Relaxed structures from a DFT study of the aqueous cleavage of the Si-N bond of Si(NH2)2(OH)-NHSiH3 (a cluster model of silicon nitride) by F⁻; 6 further explicit waters

They can include metastable forms and fragments. Learned potentials proposed many of the starting structures.

The reactants' complex (1 F, 21 H, 3 N, 7 O and 2 Si atoms, charge -1, singlet), relaxed in B3LYP-D4 in a continuum of water:
34
pbc="F F F"
N 2.265 1.29 0.074
Si 1.033 0.482 -0.834
N 1.236 0.131 -2.512
O 0.921 -0.963 -0.066
N -0.363 1.501 -0.767
Si -1.412 2.04 -2.05
F -1.14 -2.448 -0.443
O 1.14 -1.626 2.624
O -2.258 -0.337 0.721
O -0.524 -3.791 1.788
O -0.89 0.222 3.119
O 0.993 2.157 2.458
O -0.897 -1.881 -3.054
H 2.613 2.169 -0.311
H 3.065 0.722 0.36
H 1.947 -0.562 -2.75
H 1.307 0.908 -3.169
H 0.144 -1.569 -0.258
H -0.377 2.117 0.049
H -2.315 3.066 -1.476
H -2.218 0.918 -2.584
H -0.663 2.639 -3.185
H 1.212 -1.37 1.678
H 0.429 -1.025 2.948
H -1.94 -1.188 0.326
H -1.727 0.329 0.239
H 0.077 -3.125 2.188
H -0.795 -3.362 0.941
H -1.407 0.007 2.308
H -0.297 0.964 2.855
H 0.648 3.037 2.243
H 1.47 1.862 1.635
H -0.23 -1.164 -2.981
H -1.048 -2.15 -2.117

The products' complex (1 F, 21 H, 3 N, 7 O and 2 Si atoms, charge -1, singlet), relaxed in B3LYP-D4 in a continuum of water:
34
pbc="F F F"
N 2.427 -0.325 -1.174
Si 1.727 0.586 0.158
N 0.062 0.758 -0.985
O 0.882 -0.117 1.347
N -3.352 -0.687 0.047
Si -4.146 0.434 -1.012
F 3.266 0.588 0.968
O -1.511 0.703 1.976
O 0.305 -2.63 0.991
O 1.754 2.277 0.053
O -1.203 -2.013 -1.267
O 3.37 1.556 -3.027
O 1.923 -0.312 3.738
H 3.257 -0.867 -0.941
H 1.806 -0.902 -1.74
H 0.233 1.203 -1.89
H -0.376 -0.157 -1.167
H 1.564 -0.222 2.795
H -0.576 0.387 1.744
H -4.809 -0.332 -2.096
H -3.111 1.328 -1.585
H -5.181 1.291 -0.364
H -1.598 0.559 2.929
H -0.641 1.327 -0.508
H 0.567 -1.66 1.138
H -2.774 -0.266 0.789
H -3.94 -1.415 0.456
H 2.532 2.656 0.485
H -0.655 -2.318 -0.507
H -1.996 -1.599 -0.84
H 3.17 2.419 -2.635
H 1.137 -3.093 0.814
H 3.033 0.895 -2.355
H 2.853 -0.053 3.668

An intermediate (1 F, 21 H, 3 N, 7 O and 2 Si atoms, charge -1, singlet), relaxed in B3LYP-D4 in a continuum of water:
34
pbc="F F F"
N 0.968 0.906 1.631
Si -0.309 0.175 0.663
N -1.594 1.184 -0.009
O 0.696 0.355 -0.801
N -0.453 -1.576 0.471
Si -1.597 -2.567 1.302
F -1.279 0.004 2.141
O 1.309 2.985 -1.31
O -3.023 -0.333 -1.796
O -0.615 -0.813 -3.021
O 2.269 -2.427 1.266
O 0.706 3.651 1.399
O 3.187 -0.636 -0.709
H 1.919 0.803 1.28
H 0.955 0.68 2.624
H -1.292 1.909 -0.659
H -2.24 1.592 0.665
H 0.276 -0.006 -1.61
H -0.155 -1.942 -0.432
H -1.265 -2.765 2.736
H -1.559 -3.91 0.655
H -3.007 -2.097 1.224
H 1.105 2.026 -1.174
H 1.138 3.372 -0.426
H -2.554 0.2 -1.077
H -3.381 -1.112 -1.344
H -1.532 -0.691 -2.668
H -0.588 -0.29 -3.836
H 1.324 -2.188 1.134
H 2.721 -1.867 0.597
H 1.443 4.044 1.89
H 0.795 2.659 1.548
H 3.366 -1.058 -1.563
H 2.262 -0.267 -0.791

An intermediate (1 F, 21 H, 3 N, 7 O and 2 Si atoms, charge -1, singlet), relaxed in B3LYP-D4 in a continuum of water:
34
pbc="F F F"
N 1.688 -1.612 0.967
Si 1.064 -0.105 0.331
N 2.061 1.301 0.046
O -0.473 -0.116 -0.283
N 1.594 -0.766 -1.583
Si 0.532 -2.021 -2.305
F 0.627 0.438 1.884
O -1.563 3.143 1.344
O -2.429 0.712 1.118
O -0.503 -3.236 1.605
O 0.322 3.459 -0.658
O -2.367 -1.412 2.733
O -0.918 1.622 -2.394
H 2.361 -2.151 0.426
H 2.022 -1.555 1.929
H 2.436 1.737 0.888
H 2.794 1.268 -0.66
H -1.256 0.21 0.317
H 1.562 0.069 -2.181
H -0.606 -1.355 -2.962
H 0.098 -2.963 -1.258
H 1.331 -2.752 -3.318
H -1.952 2.199 1.252
H -2.324 3.74 1.295
H -3.214 0.681 0.552
H 2.578 -1.058 -1.592
H 0.277 -2.683 1.315
H -0.868 -3.594 0.783
H 0.956 2.729 -0.434
H -0.364 3.401 0.052
H -2.405 -0.616 2.122
H -1.723 -2.025 2.319
H -0.525 2.395 -1.932
H -0.814 0.915 -1.716

An intermediate (1 F, 21 H, 3 N, 7 O and 2 Si atoms, charge -1, singlet), relaxed in B3LYP-D4 in a continuum of water:
34
pbc="F F F"
N 0.892 -2.067 0.122
Si 0.956 -0.369 0.605
N 1.095 0.058 -1.412
O -0.42 0.487 0.696
N 2.485 0.453 0.833
Si 3.293 0.652 2.338
F 0.979 -0.849 2.286
O -0.681 1.958 2.858
O -2.867 -0.408 0.464
O -1.34 -1.16 -2.869
O -2.992 0.961 -2.096
O -0.997 2.448 -0.873
O -1.716 -2.678 -0.647
H -0.784 -2.502 -0.32
H 1.167 -2.723 0.851
H 0.298 -0.329 -1.935
H 1.08 1.068 -1.57
H 1.36 -2.336 -0.743
H 1.944 -0.297 -1.861
H 2.488 1.358 3.374
H 4.499 1.489 2.081
H 3.768 -0.618 2.95
H -0.557 1.368 2.046
H 0.178 1.942 3.303
H 2.913 0.932 0.045
H -1.917 -0.089 0.603
H -1.507 -1.813 -2.138
H -1.424 -1.658 -3.695
H -0.741 1.691 -0.235
H -2.455 0.227 -2.47
H -1.312 3.165 -0.305
H -2.32 1.571 -1.707
H -3.123 0.039 -0.368
H -2.244 -1.969 -0.208
